| crystal | symmetry | case | theory | static permittivity, as AMSET was given it | polar phonon's effective energy [meV] |
|---|---|---|---|---|---|
| CuBSeS | Cc, no. 9 | temperature: 300, bands: hse06, carriers: holes, doping: 19 | phonons at Γ and the response to a field (r²SCAN) | 9.6 | 50 |
| CuGaSeS | I212121 | - | phonons at Γ and the response to a field (r²SCAN) | 10.8 | 34 |
| PdCuRbSe₅ | P2₁/m, no. 11 | - | phonons at Γ and the response to a field (r²SCAN) | 11.3 | 12 |
| MgLi₄SeS₂ | R3̄m, no. 166 | temperature: 300, bands: hse06, carriers: holes, doping: 19 | phonons at Γ and the response to a field (r²SCAN) | 10.5 | 44 |
| Al₂BaTe₄ | I422, no. 97 | temperature: 300, carriers: electrons, doping: 19 | phonons at Γ and the response to a field (r²SCAN+rVV10) | 9.8 | 18 |
| AgLuSe₂ | P2₁2₁2₁, no. 19 | temperature: 300, bands: hse06, carriers: electrons, doping: 19 | phonons at Γ and the response to a field (r²SCAN+rVV10) | 16.2 | 23 |
| In3SbTe3 | R3m | temperature: 300, bands: hse06, carriers: holes, doping: 19 | phonons at Γ and the response to a field (r²SCAN+rVV10) | 14.3 | 17 |
| CsNdO2 | P63/mmc | - | phonons at Γ and the response to a field (PBEsol) | 20.0 | 50 |